{"formula": "amorphous HfO2 surface with an OH density of 6.7 nm⁻²", "case": "reaction O-H* + Hf(NMe2)4 → O-Hf(NMe2)3* + HNMe2 (Hf(NMe2)4 = tetrakis(dimethylamido)hafnium) at a full inhibitor layer of trimethoxy(phenyl)silane (bound by SiPh(OMe)3 + H* → SiC8H11O2* + CH4O; 2.5 per nm²), less one molecule per cell,, 1.19 nm² periodic slab model", "xc": "ωB97M-V//r2SCAN+rVV10", "remark": "not checked against measurements; a higher saddle may lie on the way; a surface atom is drawn up, over an unknown barrier; an unconfirmed saddle; one patch of a glass that a learned potential made; the reference layer relaxed to a lower form", "transition-state energy (relative to the separated reactants) [eV]": -0.09, "activation barrier (from the adsorbed state) [eV]": 1.02, "shift of the transition-state energy by the inhibitor (inhibited less uninhibited surface, each at its best site) [eV]": 2.04}
{"formula": "amorphous Si3N4 with surface densities of 4.3 NH2 and 4.3 NH per nm²", "case": "reaction [C2F3O2]* + Ru(EtCp)2 → EtCp* + [C2F3O2]Ru(EtCp) (Ru(EtCp)2 = bis(ethylcyclopentadienyl)ruthenium) at a full inhibitor layer of CF3COOH (bound by CF3COOH + NH2* → C2O2F3* + NH3; 3.4 per nm²), less one molecule per cell,, 1.16 nm² periodic slab model", "xc": "HSE06-D3(BJ)//r2SCAN+rVV10", "remark": "not checked against measurements; from a constrained structure, not a true saddle; its edge-sharing tetrahedra may be unusually reactive; one patch of a glass that a learned potential made; the slab has a lower form", "transition-state energy (relative to the separated reactants) [eV]": 4.54, "activation barrier (from the adsorbed state) [eV]": 5.35}
{"formula": "bare TiN(100)", "case": "reaction [C2H3O2]* + Ru(chd)(CO)3 → [C2H3O2]Ru(chd)(CO)2* + CO (Ru(chd)(CO)3 = tricarbonyl(1,3-cyclohexadiene)ruthenium) at a full inhibitor layer of acetic acid (bound by AcOH → C2H3O2* + ½ H2; 5.6 per nm²), less one molecule per cell,, 1.78 nm² cell", "xc": "rev-vdW-DF2//r2SCAN+rVV10", "remark": "not checked against measurements; from a constrained structure, not a true saddle; its electronic state is in doubt", "transition-state energy (relative to the separated reactants) [eV]": 2.43, "activation barrier (from the adsorbed state) [eV]": 3.44}
{"formula": "bare W(110) surface", "case": "reaction [C2H5O]* + HfCp2Me2 → Me* + [C2H5O]Hf(C5H5)2Me (HfCp2Me2 = bis(cyclopentadienyl)dimethylhafnium) at a full inhibitor layer of ethanol (bound by EtOH → C2H5O* + ½ H2; 6.7 per nm²), 1.48 nm² periodic slab model", "xc": "r2SCAN+rVV10", "remark": "not checked against measurements; a higher saddle may lie on the way; an inhibitor lifts off the surface, over an unknown barrier; includes a rearrangement of the surface; the top may be a constrained point on the way into the layer", "transition-state energy (relative to the separated reactants) [eV]": 2.18}
{"formula": "bare Cu(111) surface", "case": "reaction [C2H5O]* + HfCp(NMe2)3 → NMe2* + [C2H5O]Hf(C5H5)(NMe2)2 (HfCp(NMe2)3 = (cyclopentadienyl)tris(dimethylamido)hafnium) at a full inhibitor layer of ethanol (bound by EtOH → C2H5O* + ½ H2; 4.7 per nm²), 1.48 nm² periodic slab model", "xc": "optB88-vdW//r2SCAN+rVV10", "remark": "not checked against measurements; an unconfirmed saddle", "transition-state energy (relative to the separated reactants) [eV]": 0.32, "activation barrier (from the adsorbed state) [eV]": 1.11}
{"formula": "bare Ru(0001) surface", "case": "reaction [CH3O3S]* + Ru(tmm)(CO)3 → [CH3O3S]Ru(tmm)(CO)2* + CO (Ru(tmm)(CO)3 = tricarbonyl(trimethylenemethane)ruthenium) at a full inhibitor layer of methanesulfonic acid (bound by MeSO3H → CH3SO3* + ½ H2; 5.7 per nm²), less one molecule per cell,, 1.57 nm² periodic slab model", "xc": "rev-vdW-DF2//r2SCAN+rVV10", "remark": "not checked against measurements", "transition-state energy (relative to the separated reactants) [eV]": 0.95, "activation barrier (from the adsorbed state) [eV]": 1.50, "reaction energy (from the separated reactants to the adsorbed products) [eV]": 0.41, "reaction energy (from the separated reactants to the separated products) [eV]": 0.77}
{"formula": "amorphous Al2O3 surface with an OH density of 7.2 nm⁻²", "case": "reaction O-H* + MoO2Cl2 → O-MoO2Cl* + HCl at a full inhibitor layer of hexamethyldisilazane (bound by SiMe3(NHSiMe3) + H* → SiC3H9* + SiC3H11N; 2.7 per nm²), less one molecule per cell,, 1.11 nm² periodic slab model", "xc": "optB88-vdW//r2SCAN+rVV10", "remark": "not checked against measurements; one patch of a glass that a learned potential made; the slab has a lower form", "transition-state energy (relative to the separated reactants) [eV]": -0.07, "activation barrier (from the adsorbed state) [eV]": 1.13, "reaction energy (from the separated reactants to the adsorbed products) [eV]": -0.72, "reaction energy (from the separated reactants to the separated products) [eV]": -0.29}
{"formula": "methylated amorphous SiO2 (a model of SiOCH), with 2.8 Si-CH3 and 1.4 OH per nm²", "case": "reaction C-H* + RuO4 → C-(RuO4·H)*, 1.45 nm² cell", "xc": "r2SCAN+rVV10", "remark": "this method missed its lab check on barriers; one patch of a glass that a learned potential made; the slab may have a lower form", "transition-state energy (relative to the separated reactants) [eV]": 0.78}
{"formula": "bare Mo(110) surface", "case": "reaction MoO2Cl2 → MoO2Cl* + Cl* at a full inhibitor layer of hexanethiol (bound by HexSH → C6H13* + S* + ½ H2; 2.6 per nm²), 1.54 nm² periodic slab model", "xc": "rev-vdW-DF2//r2SCAN+rVV10", "remark": "not checked against measurements; a higher saddle may lie on the way; from a constrained structure, not a true saddle; the inhibitors move aside, over an unknown barrier", "transition-state energy (relative to the separated reactants) [eV]": -1.91, "activation barrier (from the adsorbed state) [eV]": 0.22}
{"formula": "amorphous Ta2O5 surface with an OH density of 4.7 nm⁻²", "case": "reaction [C2H5O]* + Hf(NMe2)4 → NMe2* + [C2H5O]Hf(NMe2)3 (Hf(NMe2)4 = tetrakis(dimethylamido)hafnium) at a full inhibitor layer of ethanol (bound by EtOH + OH* → C2H5O* + H2O; 4.7 per nm²), 1.27 nm² periodic slab model", "xc": "rev-vdW-DF2//r2SCAN+rVV10", "remark": "not checked against measurements; from a constrained structure, not a true saddle; one patch of a glass that a learned potential made; the products lie above the transition state; the slab has a lower form", "transition-state energy (relative to the separated reactants) [eV]": -0.15}
{"formula": "Cu2O(100) with 5.6 bridging OH per nm² (a model of copper's native oxide)", "case": "reaction [C4H12NSi]* + Ru(tmm)(CO)3 → [C4H12NSi]Ru(tmm)(CO)2* + CO (Ru(tmm)(CO)3 = tricarbonyl(trimethylenemethane)ruthenium) at a full inhibitor layer of bis(dimethylamino)dimethylsilane (bound by SiMe2(NMe2)2 + H* → SiC4H12N* + C2H7N; 1.4 per nm²), 1.43 nm² cell", "xc": "r2SCAN+rVV10", "remark": "not checked against measurements; an unconfirmed saddle", "transition-state energy (relative to the separated reactants) [eV]": 1.51, "activation barrier (from the adsorbed state) [eV]": 2.22}
{"formula": "bare Pt(111) surface", "case": "reaction MoO2Cl2 → MoO2Cl* + Cl* at a full inhibitor layer of trimethoxy(propyl)silane (bound by Si(nPr)(OMe)3 → SiC6H15O3* + ½ H2; 1.8 per nm²), less one molecule per cell,, 1.67 nm² periodic slab model", "xc": "optB88-vdW//r2SCAN+rVV10", "remark": "not checked against measurements; an unconfirmed saddle", "transition-state energy (relative to the separated reactants) [eV]": -1.80, "shift of the transition-state energy by the inhibitor (inhibited less uninhibited surface, each at its best site) [eV]": -0.69}